Pb5SnS5Te [#156], -3% (11-20) biaxial strain
functional: HSE06
theoretical bandgap energy: 0.0 eV

Cr2GaC [#160]
functional: OFR2
theoretical bandgap energy: 0.0 eV
measured: Cr2GaC (Cr2AlC type, P63/mmc): band gap 0 eV (a metal, no gap)

ordered ZnSe0.75Te0.25 [#160]
functional: PBEsol
Debye temperature derived from elastic moduli: 258.5 K

BiSBr [#11], +0.8% (100) biaxial strain
functional: HSE06+D3
lowest ω_opt(Γ) (< 0 if imaginary): 37.35 cm-1